First-principles data

Ca4GaP in P4/mmm; LDA (VWN); density of states within about 0.2 eV of the Fermi level: 0.526 states/eV per atom
Fe2Pt2Ga in C2/m; DFT (PBEsol); volume: 13.4 Å³ per atom
CaPbCdO2Br2 in Cm, monoclinic; DFT (PBEsol); formation energy: -1.65 eV per atom
ordered Sn0.1Ge0.3Si0.6 in R3m, rhombohedral, +2.4% (0001) biaxial strain; MACE-MPA-0 (machine-learned potential); lowest optical phonon at the zone centre (negative if imaginary): 51.42 cm⁻¹